{"formula": "CuIn3As2Se2", "sg": "P-4m2", "xc": "r2SCAN+rVV10", "equilibrium crystal shape (ECS) elongation": 1, "particle flatness (Wulff model)": 1.753, "percentage of total facet area from the dominant form in the equilibrium morphology [%]": 41, "area-weighted mean surface energy from the Wulff construction [J/m²]": 0.56, "ΔEf (5 nm particle) [eV/atom]": -0.312, "sphericity of the equilibrium crystal shape": 0.87}
{"formula": "Ba3O", "sg": "Cmme", "xc": "r²SCAN", "equilibrium crystal shape (ECS) elongation": 1.26, "particle flatness (Wulff model)": 1.07, "percentage of total facet area from the dominant form in the equilibrium morphology [%]": 40, "area-weighted mean surface energy from the Wulff construction [J/m²]": 0.259, "ΔEf (5 nm particle) [eV/atom]": -1.261, "sphericity of the equilibrium crystal shape": 0.93}
{"formula": "BiCdO3", "sg": "R3", "xc": "r²SCAN", "equilibrium crystal shape (ECS) elongation": 1}
{"formula": "quaternary Heusler VFeCoAl", "sg": "F-43m", "xc": "r²SCAN", "equilibrium crystal shape (ECS) elongation": 1, "particle flatness (Wulff model)": 1, "area-weighted mean surface energy from the Wulff construction [J/m²]": 2.644, "ΔEf (5 nm particle) [eV/atom]": -0.096, "sphericity of the equilibrium crystal shape": 0.95}
{"formula": "MoCoGe", "sg": "Pnma", "xc": "r²SCAN", "equilibrium crystal shape (ECS) elongation": 1.01, "particle flatness (Wulff model)": 1.01, "area-weighted mean surface energy from the Wulff construction [J/m²]": 1.858, "ΔEf (5 nm particle) [eV/atom]": 0.139}
{"formula": "LiIrSn4", "sg": "I4/mcm", "xc": "r2SCAN+rVV10", "equilibrium crystal shape (ECS) elongation": 1, "particle flatness (Wulff model)": 1.2, "percentage of total facet area from the dominant form in the equilibrium morphology [%]": 20, "area-weighted mean surface energy from the Wulff construction [J/m²]": 0.88, "ΔEf (5 nm particle) [eV/atom]": -0.172, "sphericity of the equilibrium crystal shape": 0.96}
{"formula": "theta-Al2O3", "expt.": "Al2O3 (phase not stated): mean surface energy 0.905 J/m² (face)", "xc": "r²SCAN", "remark": "with most of the surface rearranged", "equilibrium crystal shape (ECS) elongation": 1.1, "particle flatness (Wulff model)": 1.41, "percentage of total facet area from the dominant form in the equilibrium morphology [%]": 47, "area-weighted mean surface energy from the Wulff construction [J/m²]": 1.05, "ΔEf (5 nm particle) [eV/atom]": -3.197, "sphericity of the equilibrium crystal shape": 0.813}
{"formula": "YMoN2", "sg": "Pnma", "xc": "r²SCAN", "equilibrium crystal shape (ECS) elongation": 1.068, "particle flatness (Wulff model)": 1.03, "percentage of total facet area from the dominant form in the equilibrium morphology [%]": 24, "area-weighted mean surface energy from the Wulff construction [J/m²]": 1.87, "ΔEf (5 nm particle) [eV/atom]": -1.135, "sphericity of the equilibrium crystal shape": 0.95}
{"formula": "Gd2Ni3", "sg": "Cmce", "xc": "r²SCAN", "equilibrium crystal shape (ECS) elongation": 1.05, "particle flatness (Wulff model)": 1.166, "percentage of total facet area from the dominant form in the equilibrium morphology [%]": 31, "area-weighted mean surface energy from the Wulff construction [J/m²]": 1.37, "ΔEf (5 nm particle) [eV/atom]": -0.135, "sphericity of the equilibrium crystal shape": 0.96}
{"formula": "Cs10Mo6N15", "sg": "R-3c", "xc": "r²SCAN", "equilibrium crystal shape (ECS) elongation": 1.039, "particle flatness (Wulff model)": 1, "percentage of total facet area from the dominant form in the equilibrium morphology [%]": 58, "area-weighted mean surface energy from the Wulff construction [J/m²]": 0.51, "ΔEf (5 nm particle) [eV/atom]": -0.505, "sphericity of the equilibrium crystal shape": 0.92}
{"formula": "TlC4N4H2", "sg": "C2/c", "xc": "r²SCAN", "equilibrium crystal shape (ECS) elongation": 1.81, "particle flatness (Wulff model)": 1.13, "percentage of total facet area from the dominant form in the equilibrium morphology [%]": 34, "area-weighted mean surface energy from the Wulff construction [J/m²]": 0.15, "ΔEf (5 nm particle) [eV/atom]": 0.163, "sphericity of the equilibrium crystal shape": 0.84}
{"formula": "Mn2As2O7", "sg": "C2/m", "xc": "r2SCAN+U", "equilibrium crystal shape (ECS) elongation": 1.165, "particle flatness (Wulff model)": 1.15, "percentage of total facet area from the dominant form in the equilibrium morphology [%]": 50, "area-weighted mean surface energy from the Wulff construction [J/m²]": 0.67, "ΔEf (5 nm particle) [eV/atom]": -1.681, "sphericity of the equilibrium crystal shape": 0.89}
{"formula": "V3GaC", "sg": "Cmcm", "xc": "r²SCAN", "equilibrium crystal shape (ECS) elongation": 1.05, "particle flatness (Wulff model)": 1.16, "percentage of total facet area from the dominant form in the equilibrium morphology [%]": 40, "area-weighted mean surface energy from the Wulff construction [J/m²]": 2.43, "ΔEf (5 nm particle) [eV/atom]": -0.248, "sphericity of the equilibrium crystal shape": 0.92}
{"formula": "MnCo2Ni8", "sg": "C2/m", "xc": "r²SCAN", "equilibrium crystal shape (ECS) elongation": 1.004, "particle flatness (Wulff model)": 1.01, "area-weighted mean surface energy from the Wulff construction [J/m²]": 2.25, "ΔEf (5 nm particle) [eV/atom]": 0.138, "sphericity of the equilibrium crystal shape": 0.92}
{"formula": "Zr3CP", "sg": "Cmcm", "xc": "r²SCAN", "equilibrium crystal shape (ECS) elongation": 1.02, "particle flatness (Wulff model)": 1.21, "percentage of total facet area from the dominant form in the equilibrium morphology [%]": 42.9, "area-weighted mean surface energy from the Wulff construction [J/m²]": 1.94, "ΔEf (5 nm particle) [eV/atom]": -0.911, "sphericity of the equilibrium crystal shape": 0.92}
{"formula": "Y3BiTe2", "sg": "Immm", "xc": "r2SCAN+rVV10", "equilibrium crystal shape (ECS) elongation": 1.02, "particle flatness (Wulff model)": 1.01, "area-weighted mean surface energy from the Wulff construction [J/m²]": 0.58, "ΔEf (5 nm particle) [eV/atom]": -1.268, "sphericity of the equilibrium crystal shape": 0.81}